Computed values

Zn$_{3}$CdO$_{2}$S$_{2}$ in C2, no. 5 (+3% biaxial strain parallel to (001)) was studied in r2SCAN, where its mean atomic volume equals 16.7 A^3/atom.
Within PBEsol, Rb3VSe4 in I-43m is found to have a ΔH$_{f}$ of -0.99 eV/atom.
Ca$_{4}$As$_{2}$ClI in R-3m, no. 166 was studied in LDA, where its ΔH$_{f}$ equals -1.74 eV/atom.
Within r2SCAN, In3GaGe4O14 in R-3m is found to have a ΔH$_{f}$ of -1.81 eV/atom.
Within PBEsol, MgCd$_{2}$Sb$_{2}$ in P-3m1, no. 164 is found to have a D(E) averaged from about 0.2 eV below to about 0.2 eV above E$_{F}$ of 0.229 states/eV per atom.
TiWCr2 in Fm-3m was studied in r2SCAN (remark: without LO-TO splitting), where its highest phonon wavenumber at q = 0 (without LO–TO splitting) equals 315 1/cm.
Within PET-OMat-S (machine-learned potential), MnAlSi in I4mm, no. 107 is found to have a ΔH$_{f}$ of -0.42 eV/atom.
ScAl$_{2}$ in P6/mmm, no. 191 was studied in MS0, where its D(E) averaged from about 0.2 eV below to about 0.2 eV above E$_{F}$ equals 0.392 states/eV per atom and its avg. Fermi velocity v$_{F}$ equals 5.505 10⁵ m/s.
Cu2CdSiS2Te2 in C2 (+2% uniaxial strain along [001]) was studied in PBEsol, where its E(ε) − E(0) equals 1.373 meV per atom and its σ$_{uniaxial}$ (tensile > 0) equals 0.990 GPa.
Within r²SCAN+D3(BJ)-ATM, CaMg2CdO4 in Cmmm is found to have a max. Γ phonon freq. (computed cell) of 592.0 1/cm and an energy relative to the composition-weighted average of Mg$_{3}$CdO$_{4}$ and Ca$_{3}$CdO$_{4}$ in their Cmmm forms of 111.0 meV per atom.
Within HISS+SOC, K$_{3}$OI in Pm-3m, no. 221 is found to have a calculated lowest direct band-gap energy E$_{dir}$ of 2.922 eV.
Within MVS, MgZnCdO$_{3}$ in P1, no. 1 is found to have a CBM effective mass of 0.25 m_e.
Ti4AuCu in P4/mmm was studied in LAK, where its D(E) averaged from about 0.2 eV below to about 0.2 eV above E$_{F}$ equals 0.439 states/eV per atom.
La2Sc3P4As in Imm2 was studied in r²SCAN+D3(BJ)-ATM, where its D(E) averaged from about 0.4 eV below to about 0.4 eV above E$_{F}$ equals 0.119 states/eV per atom and its energy relative to the composition-weighted average of La$_{5}$P$_{4}$As and Sc$_{5}$P$_{4}$As in their Immm forms equals 137.1 meV per atom.
YScAg4 in C2/m was studied in LDA, where its ΔH$_{f}$ equals -0.36 eV/atom.
Within r2SCAN, SrAgZn$_{2}$Sn in Imm2, no. 44 is found to have a D$_{calc}$ of 6.535 g/cm³, an average nearest-neighbour interatomic distance of 2.788 Å, a unit cell dimension a of 4.379 Å, a b lattice parameter of 4.454 Å, a c-axis length of 11.59 Å and an average of the 5 shortest interatomic distances from the Ag site of 2.731 Å.